NH2 on the hfac-covered Ir(111) surface (1.9 hfac nm⁻²), 1.61 nm² cell, hfac: hexafluoroacetylacetonate by rev-vdW-DF2 (remark: this method missed its lab check on clean surfaces; the layer rearranges into a higher form than its reference, and a lower one may exist) -> formation energy (against NH3(g) and H2(g)) -0.60 eV